Simulation summary

amorphous oxide of Ga and Zn in the atomic ratio 1:1, O atom (neighbours Ga at 1.82 Å (which has 3 O), Ga at 1.86 Å (4 O), Zn at 2.00 Å (4 O); 2.88 Å from the defect) at an O vacancy holding one H (charge 0; as H on metal; the missing O was bonded to 1 Ga and 2 Zn; nearest metals Zn at 1.5 Å, Zn at 2.1 Å, Ga at 2.7 Å, Ga at 3.0 Å and Ga at 3.4 Å)
functional: LAK on r2SCAN geometries
remark: a learned potential made the glass; this form is never the stable one in HSE06
s-orbital spin population in the atom's PAW sphere: 0.006 electrons
on-site p spin magnetisation within the PAW radius: 0.084 electrons

amorphous oxide of In and Ga in the atomic ratio 2:1, O atom (neighbours Ga at 1.86 Å (which has 4 O), Ga at 1.91 Å (5 O), In at 2.32 Å (6 O); 2.77 Å from the defect) at an O vacancy (charge +1; the missing O was bonded to 2 In and 2 Ga; nearest metals Ga at 1.8 Å, Ga at 1.9 Å, In at 2.6 Å, In at 2.9 Å and Ga at 3.4 Å)
functional: r2SCAN
remark: a learned potential made the glass; this form is never the stable one in HSE06
s-orbital spin population in the atom's PAW sphere: 0.003 electrons
on-site p spin magnetisation within the PAW radius: 0.051 electrons

amorphous In-Ga-Zn oxide (In:Ga:Zn = 3:1:2), Zn atom (neighbours O at 1.95, 1.95 and 1.98 Å; H at 1.68 Å; nearest metal Ga at 3.15 Å; 1.68 Å from the defect) at interstitial H (charge 0; as H on metal; nearest metals Zn at 1.7 Å, Zn at 1.8 Å, Zn at 3.0 Å, In at 3.6 Å and In at 3.7 Å)
functional: r2SCAN
remark: a learned potential made the glass; the structure isn't a minimum in HSE06; this form is never the stable one in HSE06
s-orbital spin population in the atom's PAW sphere: 0.004 electrons
on-site p spin magnetisation within the PAW radius: 0.017 electrons
l = 2 spin population in the atom's PAW augmentation sphere: 0.039 electrons

amorphous oxide with a metal composition of In:Ga:Zn = 1:1:4, In atom (neighbours O at 2.03, 2.05, 2.08 and 2.10 Å; nearest metal Zn at 3.00 Å; 5.07 Å from the defect) at an O vacancy (charge +1; the missing O was bonded to 3 Zn; nearest metals Zn at 1.9 Å, Zn at 1.9 Å, Zn at 2.5 Å, Zn at 3.0 Å and Zn at 3.0 Å)
functional: LAK on r2SCAN geometries
remark: a learned potential made the glass; it may ionize in a larger cell; this form is never the stable one in HSE06
s-orbital spin population in the atom's PAW sphere: 0.007 electrons
on-site p spin magnetisation within the PAW radius: 0.002 electrons
l = 2 spin population in the atom's PAW augmentation sphere: 0.000 electrons

amorphous oxide of Ga and Zn in the atomic ratio 2:1, H atom (neighbours Ga at 1.63 Å (which has 3 O), Ga at 1.84 Å (3 O); nearest O at 2.65 and 2.76 Å) at an O vacancy holding one H (charge 0; as H on metal; the missing O was bonded to 3 Ga; nearest metals Ga at 1.6 Å, Ga at 1.9 Å, Ga at 2.1 Å, Ga at 3.6 Å and Ga at 3.6 Å)
functional: LAK on r2SCAN geometries
remark: a learned potential made the glass; this form is never the stable one in HSE06
s-orbital spin population in the atom's PAW sphere: 0.029 electrons

amorphous In-Ga-Zn oxide (In:Ga:Zn = 2:2:1), H atom (neighbours In at 2.27 Å (which has 4 O), In at 2.35 Å (6 O); nearest O at 2.10 and 2.27 Å) with the most spin in its sphere at interstitial H (charge 0; as H on metal; nearest metals In at 2.3 Å, Ga at 2.3 Å, In at 2.4 Å, Ga at 2.4 Å and Ga at 2.9 Å)
functional: HSE06 on r2SCAN geometries
remark: a learned potential made the glass; this form is never the stable one in HSE06
s-orbital spin population in the atom's PAW sphere: 0.309 electrons

amorphous oxide of In and Ga in the atomic ratio 1:5, O atom (neighbours Ga at 1.86 Å (which has 4 O), Ga at 1.89 Å (5 O), In at 2.15 Å (4 O); 5.02 Å from the defect) at an O vacancy holding one H (charge 0; as H on metal; the missing O was bonded to 3 Ga; nearest metals Ga at 1.7 Å, Ga at 1.9 Å, Ga at 2.2 Å, In at 3.1 Å and Ga at 3.4 Å)
functional: HSE06 on r2SCAN geometries
remark: a learned potential made the glass; this form is never the stable one in HSE06
s-orbital spin population in the atom's PAW sphere: 0.011 electrons
on-site p spin magnetisation within the PAW radius: 0.064 electrons

amorphous Ga2O3 (a-Ga2O3), Ga atom (neighbours O at 1.87, 1.88, 1.88, 1.99 and 2.07 Å; nearest metal Ga at 2.86 Å; 2.16 Å from the defect) at an O vacancy (charge +1; the missing O was bonded to 4 Ga; nearest metals Ga at 1.8 Å, Ga at 2.2 Å, Ga at 2.2 Å, Ga at 2.3 Å and Ga at 3.4 Å)
functional: LAK on r2SCAN geometries
remark: a learned potential made the glass; this form is never the stable one in HSE06
s-orbital spin population in the atom's PAW sphere: 0.001 electrons
on-site p spin magnetisation within the PAW radius: 0.000 electrons
l = 2 spin population in the atom's PAW augmentation sphere: 0.003 electrons